Relaxed structures from a DFT study of these cases:
- tetrakis(dimethylamido)hafnium adsorbed on a full inhibitor layer of butyltrihydroxysilane (bound by Si(nBu)(OH)3 → SiC4H11O3* + ½ H2; 5.4 per nm²) on bare Cu(111)
- the reaction Hf(NMe2)4 → C8H23HfN4* + H* (by C-H scission; Hf(NMe2)4 = tetrakis(dimethylamido)hafnium) at a full inhibitor layer of butyltrihydroxysilane (bound by Si(nBu)(OH)3 → SiC4H11O3* + ½ H2; 5.4 per nm²) on bare Cu(111)
- the reaction Hf(NMe2)4 → Hf(NMe2)3* + NMe2* (Hf(NMe2)4 = tetrakis(dimethylamido)hafnium) at a full inhibitor layer of butyltrihydroxysilane (bound by Si(nBu)(OH)3 → SiC4H11O3* + ½ H2; 5.4 per nm²) on bare Cu(111)
- the reaction [C4H11O3Si]H* + Hf(NMe2)4 → [C4H11O3Si]Hf(NMe2)3* + HNMe2 (Hf(NMe2)4 = tetrakis(dimethylamido)hafnium) at a full inhibitor layer of butyltrihydroxysilane (bound by Si(nBu)(OH)3 → SiC4H11O3* + ½ H2; 5.4 per nm²) on bare Cu(111)
- tetrakis(dimethylamido)hafnium adsorbed on a full inhibitor layer of butyltrihydroxysilane (bound by Si(nBu)(OH)3 → SiC4H11O3* + ½ H2; 5.4 per nm²), less one molecule per cell, on bare Cu(111)
- the reaction Hf(NMe2)4 → C8H23HfN4* + H* (by C-H scission; Hf(NMe2)4 = tetrakis(dimethylamido)hafnium) at a full inhibitor layer of butyltrihydroxysilane (bound by Si(nBu)(OH)3 → SiC4H11O3* + ½ H2; 5.4 per nm²), less one molecule per cell, on bare Cu(111)
- the reaction Hf(NMe2)4 → Hf(NMe2)3* + NMe2* (Hf(NMe2)4 = tetrakis(dimethylamido)hafnium) at a full inhibitor layer of butyltrihydroxysilane (bound by Si(nBu)(OH)3 → SiC4H11O3* + ½ H2; 5.4 per nm²), less one molecule per cell, on bare Cu(111)

They can include metastable forms and reference structures, such as a clean host or a free molecule. Learned potentials proposed many of the starting structures, and made any amorphous part.

A slab (C36Cu108H101HfN4O21Si7), relaxed in r2SCAN+rVV10 with the first 54 atoms held:
278
Lattice="13.0813 0 0 -6.5407 11.3288 0 0 0 35" pbc="T T F"
Cu 2.907 0 6
Cu 7.267 0 6
Cu 11.628 0 6
Cu 0.727 1.259 6
Cu 5.087 1.259 6
Cu 9.448 1.259 6
Cu -1.454 2.518 6
Cu 2.907 2.518 6
Cu 7.267 2.518 6
Cu 0.727 3.776 6
Cu 5.087 3.776 6
Cu 9.448 3.776 6
Cu -1.454 5.035 6
Cu 2.907 5.035 6
Cu 7.267 5.035 6
Cu -3.634 6.294 6
Cu 0.727 6.294 6
Cu 5.087 6.294 6
Cu -1.454 7.553 6
Cu 2.907 7.553 6
Cu 7.267 7.553 6
Cu -3.634 8.811 6
Cu 0.727 8.811 6
Cu 5.087 8.811 6
Cu -5.814 10.07 6
Cu -1.453 10.07 6
Cu 2.907 10.07 6
Cu 1.454 0 8.055
Cu 5.814 0 8.055
Cu 10.174 0 8.055
Cu -0.727 1.259 8.055
Cu 3.634 1.259 8.055
Cu 7.994 1.259 8.055
Cu 1.454 2.518 8.055
Cu 5.814 2.518 8.055
Cu 10.174 2.518 8.055
Cu -0.727 3.776 8.055
Cu 3.634 3.776 8.055
Cu 7.994 3.776 8.055
Cu -2.907 5.035 8.055
Cu 1.454 5.035 8.055
Cu 5.814 5.035 8.055
Cu -0.727 6.294 8.055
Cu 3.634 6.294 8.055
Cu 7.994 6.294 8.055
Cu -2.907 7.553 8.055
Cu 1.454 7.553 8.055
Cu 5.814 7.553 8.055
Cu -5.087 8.811 8.055
Cu -0.727 8.811 8.055
Cu 3.634 8.811 8.055
Cu -2.907 10.07 8.055
Cu 1.454 10.07 8.055
Cu 5.814 10.07 8.055
Cu 2.161 1.217 10.11
Cu 10.893 1.233 10.076
Cu 6.52 1.267 10.116
Cu 0.012 2.499 10.097
Cu 4.365 2.494 10.112
Cu 8.712 2.507 10.137
Cu 6.528 3.749 10.108
Cu 2.171 3.753 10.066
Cu 10.886 3.784 10.108
Cu -0.033 5.024 10.12
Cu 4.344 5.005 10.103
Cu 8.728 5.029 10.12
Cu 2.162 6.268 10.07
Cu 6.517 6.282 10.089
Cu -0.01 7.514 10.108
Cu 8.7 7.52 10.117
Cu 4.366 7.552 10.09
Cu -2.169 8.794 10.114
Cu 2.177 8.817 10.066
Cu 6.533 8.792 10.15
Cu 4.374 10.046 10.111
Cu -4.381 10.056 10.11
Cu -0.023 10.059 10.071
Cu -2.187 11.31 10.15
Cu 2.178 11.327 10.06
Cu -2.197 6.278 10.169
Cu 6.524 11.304 10.157
Cu 11.622 2.503 12.036
Cu 7.244 5.011 12.048
Cu 2.871 7.557 12.032
Cu 0.721 11.316 12.027
Cu 9.437 1.263 12.115
Cu 2.892 2.47 12.056
Cu 0.703 3.719 12.101
Cu 2.898 5.001 12.08
Cu 5.009 6.277 12.085
Cu 7.238 7.511 12.149
Cu -3.619 8.795 12.069
Cu 0.744 8.806 12.056
Cu 2.858 10.025 12.076
Cu 5.069 1.225 12.204
Cu 0.704 1.251 12.183
Cu 7.262 2.49 12.193
Cu 5.063 3.754 12.151
Cu 9.447 3.758 12.161
Cu -1.454 4.994 12.235
Cu -3.643 6.312 12.223
Cu 0.725 6.327 12.158
Cu -1.428 7.546 12.168
Cu 5.047 8.801 12.207
Cu -1.426 10.046 12.184
Cu 7.282 10.025 12.194
Cu -3.64 11.294 12.177
Cu 5.091 11.318 12.166
O 1.476 4.993 13.519
O 10.082 0.003 13.557
O 6.986 6.963 14.123
O 0.518 1.237 14.247
O 7.326 2.479 14.247
O 9.478 3.634 14.236
O 5.05 3.892 14.156
O 4.453 6.253 14.174
O -0.863 9.977 14.207
O -1.492 5.063 14.333
H 4.712 5.264 14.304
O 9.299 6.348 14.285
O -0.735 7.395 14.269
O 5.057 8.755 14.27
O 5.094 1.285 14.373
H 8.555 3.222 14.408
H -1.018 6.399 14.415
H 7.958 6.66 14.388
O 7.197 9.972 14.394
H 6.239 9.598 14.462
H -0.105 10.563 14.494
O -3.696 11.234 14.49
H 4.202 0.99 14.642
H 3.35 8.75 14.642
H 7.659 1.026 14.677
H 0.372 2.143 14.703
H 3.592 3.502 14.729
H -3.346 10.328 14.677
Si 5.542 7.313 14.812
O 2.482 9.175 14.819
O 7.769 0.051 14.911
Si 5.846 2.68 14.867
Si 10.056 5.035 14.88
H -3.309 7.862 14.876
Si 2.766 10.792 14.893
Si 1.267 0.012 15.021
H -0.58 4.004 14.977
Si 1.572 4.377 15.032
O 2.721 3.222 15.114
Si -1.235 8.678 15.143
O -2.879 8.69 15.225
O 0.213 3.48 15.326
H 2.364 6.524 15.939
H 4.774 10.943 16.216
C 1.746 5.702 16.316
C 3.731 11.222 16.419
H 0.748 6.133 16.479
H 10.277 0.981 16.573
C 5.873 2.933 16.707
C 9.902 5.032 16.739
C 5.602 7.148 16.655
H 0.613 8.711 16.71
C 1.262 0.287 16.85
H 6.211 3.97 16.85
C -0.456 8.941 16.799
H 5.7 6.08 16.883
H 7.689 7.65 16.923
H 1.373 1.374 16.958
H 8.91 4.625 16.989
H -0.503 10.028 16.962
H 7.769 1.962 17.109
H 4.841 2.912 17.079
H -3.202 6.077 17.075
H 4.624 7.446 17.057
H 6.599 9.008 17.084
H 11.054 3.238 17.156
H -3.191 11.172 17.182
H 0.283 0.046 17.28
H -1.116 4.714 17.288
C 6.716 7.948 17.335
H 6.377 0.982 17.505
C 6.762 2.009 17.543
C -2.096 4.274 17.509
H 3.351 4.86 17.489
H 3.169 9.42 17.466
H -4.251 9.815 17.486
C 2.303 5.152 17.634
C -4.161 10.898 17.618
C 3.236 10.496 17.673
H 1.777 4.229 17.911
H -0.911 7.152 17.941
H 2.213 10.814 17.908
C -1.064 8.237 18.013
H -2.151 8.389 18.035
H 2.685 7.081 18.502
H 5.141 10.369 18.658
H 3.524 1.749 18.826
C 2.208 6.136 18.792
H 7.973 6.009 18.94
C 6.745 7.796 18.855
C 4.123 10.702 18.896
C 6.867 2.465 18.994
H 7.279 3.48 19.015
C -2.309 4.28 19.018
H 6.239 5.683 18.963
H 1.153 6.374 18.968
H 10.742 0.446 19.115
H 1.795 2.003 19.065
C -4.134 11.239 19.108
H 9.832 3.766 19.253
C 7.011 6.369 19.317
H 5.789 8.141 19.268
H 7.515 8.46 19.262
H 0.632 8.647 19.267
C -0.458 8.748 19.317
C 2.646 1.392 19.373
H 8.744 1.484 19.443
H 5.86 2.541 19.422
H -1.003 2.597 19.433
H -2.436 5.315 19.358
H -0.659 9.824 19.393
H -0.22 4.169 19.586
H -3.346 10.65 19.592
H -5.079 10.931 19.574
C 7.729 1.545 19.845
C -1.155 3.628 19.767
H 7.322 0.53 19.861
H 3.903 5.394 19.925
H 3.536 8.881 19.915
C 2.839 5.602 20.071
C 3.609 9.954 20.118
H 2.815 1.569 20.435
H 2.361 4.667 20.378
H 7.031 6.298 20.406
H 2.613 10.303 20.401
H -0.816 6.957 20.488
C -0.995 8.035 20.548
H -2.073 8.188 20.651
H -1.327 3.608 20.844
H 5.017 0.939 20.947
H 7.799 1.893 20.877
H 2.747 6.311 20.896
H 4.268 10.085 20.978
H 12.531 0.646 21.267
H -4.2 7.599 21.383
H -0.522 8.397 21.463
H 0.895 1.609 21.601
H 7.579 8.762 21.689
H -1.454 10.662 21.692
C 5.026 0.401 21.906
C 0.067 1.076 22.073
H 3.652 2.727 22.124
C 8.313 8.114 22.173
H 5.945 0.699 22.432
H -0.559 1.817 22.593
N 3.847 0.687 22.69
H 7.767 7.335 22.729
N 0.554 0.06 22.976
C 3.726 2.093 23.021
H -2.307 7.487 23.029
N -3.903 8.882 23.041
H 5.334 10.208 22.954
Hf -4.107 10.843 23.547
H 2.822 2.278 23.618
H 4.584 2.456 23.608
C -2.954 8.029 23.733
C 6.005 10.72 23.66
H 11.934 0.09 24.249
H 6.383 9.956 24.349
H -3.465 7.274 24.352
H -2.312 8.618 24.393
N -3.866 10.9 25.578
H 4.01 1.189 25.692
H -5.095 9.213 25.85
C 3.477 0.497 26.347
C -4.548 9.956 26.439
H 2.865 1.094 27.041
H -2.312 11.299 26.955
H -3.837 9.404 27.072
H -5.268 10.448 27.111
